Computed values

ScPtCu2 (I4/mmm, no. 139) / r²SCAN / avg. Im ε_inter for λ from 800 to 2500 nm: 9.0
Y2RuPd (P4/mmm) / r²SCAN / avg. Im ε_inter for λ from 800 to 2500 nm: 28
gold monoselenide (AuSe) (C2/c, no. 15) / r²SCAN / avg. Im ε_inter for λ from 800 to 2500 nm: 8.2
Ca8LaPd6 (R-3, no. 148) / r²SCAN / avg. Im ε_inter for λ from 800 to 2500 nm: 37
Y3ZnAl2 (P4/mmm, no. 123) / r²SCAN / avg. Im ε_inter for λ from 800 to 2500 nm: 20
Sr2Pt3Au4 (Fmmm, no. 69) / r²SCAN / avg. Im ε_inter for λ from 800 to 2500 nm: 32
ZrRhIn (Pnma) / r²SCAN / avg. Im ε_inter for λ from 800 to 2500 nm: 37
Pd12GaBi3 (P4/mmm) / r²SCAN / avg. Im ε_inter for λ from 800 to 2500 nm: 35
ZrNbNi2Ge4 (P4mm) / r²SCAN / avg. Im ε_inter for λ from 800 to 2500 nm: 39
TiIrPtAl (I-4m2) / r²SCAN / avg. Im ε_inter for λ from 800 to 2500 nm: 31
La3Pt8Sb (R3m) / r²SCAN / avg. Im ε_inter for λ from 800 to 2500 nm: 36
YBi2O4Te (P4/mmm, no. 123) / r²SCAN / avg. Im ε_inter for λ from 800 to 2500 nm: 1.6
Sr2Pd3Bi4 (Fmmm) / r2SCAN+rVV10 / avg. Im ε_inter for λ from 800 to 2500 nm: 31
Y4Rh5In (P4/mmm, no. 123) / r²SCAN / avg. Im ε_inter for λ from 800 to 2500 nm: 33
Zr5Ru4Pd (P4/mmm, no. 123) / r²SCAN / avg. Im ε_inter for λ from 800 to 2500 nm: 38
Ni5B16 (Pmma, no. 51) / r²SCAN / avg. Im ε_inter for λ from 800 to 2500 nm: 32